Computed values

Zn3(BO3)2 in P-1
functional: r²SCAN
net magnetic moment μ: 0.00 μB/atom

La5Sc in No. 63
functional: LDA
net magnetic moment μ: 0.00 μB/atom

RbSc4As2Te3 in No. 187
functional: r²SCAN
net magnetic moment μ: 0.00 μB/atom

arsenic telluride in No. 14
functional: r2SCAN+rVV10
net magnetic moment μ: 0.00 μB/atom

LiScU2O4Cl8 in P-1
functional: r2SCAN+rVV10
net magnetic moment μ: 0.00 μB/atom

YCu2ScSe4 in No. 156
functional: HSE06
net magnetic moment μ: 0.00 μB/atom

Ba4Ti4Ge5O22 in No. 12
functional: HSE06
net magnetic moment μ: 0.00 μB/atom

Ta2NbAl3B12 in No. 191
functional: r²SCAN
net magnetic moment μ: 0.00 μB/atom

YAgSe2 in No. 62
functional: r²SCAN
net magnetic moment μ: 0.00 μB/atom

rubidium perrhenate in No. 60
functional: r2SCAN+rVV10
net magnetic moment μ: 0.00 μB/atom

AgMgGe22O46 in P-1
functional: r2SCANh
remark: the magnetic order is undecided
net magnetic moment μ: 0.01 μB/atom

ScSbSe3 in No. 43
functional: r2SCAN+rVV10
net magnetic moment μ: 0.00 μB/atom